Simulation summary

BaAg₂GeAs (space group I4mm) by r2SCAN → interband ε2 (3 eV) 9.2, interband ε2 (5 eV) 8.2
RbBiNiCl₆ (space group P312) by HSE06 → calculated band gap 4.06 eV